BH2* → BH* + H* on Ru(10-15) | r2SCAN+rVV10//rev-vdW-DF2 (remark: not checked against measurements) | reaction energy for separately adsorbed reactants and products -0.29 eV